Computed values

BeSnSb₂ [I4̄2d]
functional: vdW-DF3-opt1
average volume per atom: 27.5 Å³/atom

K₂SnNbO₆ [Fm3̄m]
functional: PBEsol
average volume per atom: 13.2 Å³/atom

ordered Ti₄FeZn₀.₅Cd₀.₅ [I4/mmm], +1.5% axial strain in the [001] direction
functional: HSE06
average volume per atom: 15.7 Å³/atom

Hf₃NbC₂Si₂ [P3m1]
functional: SCAN+rVV10
average volume per atom: 14.7 Å³/atom

CaAg3Ga [I4mm]
functional: MS1
average volume per atom: 21.0 Å³/atom

Cs₂SrPb₂Se₄ [C2/m]
functional: PBEsol
average volume per atom: 35.3 Å³/atom

BaAg2Zn [R-3m]
functional: LAK
average volume per atom: 28.6 Å³/atom

ordered Mg₀.₅Zn₀.₅S [R3̄m]
functional: N12
average volume per atom: 22.2 Å³/atom